According to SevenNet-0 (machine-learned potential), Cu$_2$CdHfS$_2$Se$_2$ (space group Fmm2) has an enthalpy of formation of -0.7 eV per atom.

According to DFT-r2SCAN, Ca$_4$Au$_4$AsP$_3$ (space group Fmm2) has an enthalpy of formation of -1.0 eV per atom.

At the optB86b-vdW level, CaRuPtSi$_2$ (space group I$\bar{4}$m2) shows an enthalpy of formation of -0.9 eV per atom.

According to DFT-HSE06, HfCr$_2$SiC$_4$ (space group P3m1) has an enthalpy of formation of 0.5 eV per atom.

At the DFT-PBEsol level, HfTiV$_4$Mn$_6$ (space group I4/mmm) shows an enthalpy of formation of -0.3 eV per atom.

According to TPSS, SrRu$_2$As$_2$ (space group I4/mmm) has an enthalpy of formation of -0.6 eV per atom.

According to r2SCAN-L, TiRh$_5$ (space group Cmmm) has an enthalpy of formation of -0.4 eV per atom.

At the DFT-r2SCAN level, LaZnAuAg (space group R3m) shows an enthalpy of formation of -0.4 eV per atom.

According to RPA@r2SCAN, KCaScF$_6$ (space group P$\bar{6}$) has an enthalpy of formation of -3.9 eV per atom.

According to DFT (LDA), Al$_3$SbAs$_2$ (space group I$\bar{4}$m2) has an enthalpy of formation of -0.3 eV per atom.

According to DFT-HSE06, Sn$_7$Ge (space group I$\bar{4}$2m) has an enthalpy of formation of 0.2 eV per atom.

At the r2SCAN+rVV10 level, LaCo$_2$GeSi (space group I4mm) shows an enthalpy of formation of -0.6 eV per atom.

At the DFT-PBEsol level, TiCu2 (space group Cmcm) shows an enthalpy of formation of -0.1 eV per atom.

According to r2SCAN+SOC, Ag$_6$Si (space group C2/m) (remark: doubtful: it includes the strain energy of another functional's geometry) has an enthalpy of formation of 0.1 eV per atom.

At the DFT-r2SCAN level, GaAl$_4$As$_3$N$_2$ (space group R3m) shows an enthalpy of formation of -0.5 eV per atom.

According to SCAN, VWO$_5$ (space group Amm2) (remark: doubtful: it includes the strain energy of another functional's geometry) has an enthalpy of formation of -2.3 eV per atom.